With r2SCAN+rVV10, we obtain for the band of the Si-N stretch of NH2 bonded to Hf and Si (one mode per cell) at the reacting site after the step N-H* + Hf(NEtMe)4 → N-Hf(NEtMe)3* + HNEtMe on β-Si3N4(0001) covered with NH2 (6.0 nm⁻²) and NH (6.0 nm⁻²) (1.5 nm² cell) (remark: such values missed their lab check in r2SCAN+rVV10; the product may have lower forms) a harmonic frequency ω of 797 cm^-1 and a harmonic vibrational frequency upon H-to-D isotopic substitution of 773 cm^-1.

With r²SCAN, we obtain for a pair made of a Li atom occupying a Ga lattice site and a Mn atom occupying a Ga lattice site in GaN (gallium mononitride) (charge -2, Cs symmetry, local vibrational mode: the 3rd highest of 8, in a phonon gap) (remark: its lab check passed, but had no case like this) a harmonic frequency ω of 514 cm^-1.

With rev-vdW-DF2, we obtain for the band of the Al-N stretch of NH2 bonded to Al and Hf (mixed with the antisymmetric Al-N stretch of NH bonded to three Al; one mode per cell) at the reacting site after the step N-H* + HfCl4 → N-HfCl3* + HCl on AlN(10-10) with NH2 and H coadsorbed one per site on all first-layer Al and N atoms respectively (0.9 nm² cell) (remark: the product may have lower forms) a harmonic frequency ω of 607 cm^-1.

With PBEsol, we obtain for the band of the symmetric C-H stretch of CH3 bonded to In (2 modes per cell) at the reacting site after the step Hf-O-H* + InMe3 → Hf-O-InMe2* + CH4 (earlier: HfCl4 binds at O-H and loses Cl as HCl, then H2O replaces the grafted group's Cl with OH, releasing HCl (three times)) on low-cristobalite SiO2(101) (single-silanol coverage: 4.9 nm⁻²) (1.6 nm² cell) (remark: such values missed their lab check in r2SCAN+rVV10; noisy force constants; the product may have lower forms) a harmonic band position averaged over modes with intensities as weights of 2970 cm^-1.